First-principles data

When Cl atom loss from the rearranged gas-phase WH₂Cl₄⁺ ion to give WH₂Cl₃⁺ is calculated with ωB97M-V//ωB97X-D3(BJ) (remark: not checked against measurements), the dissociation energy at 0 K is 3.29 eV.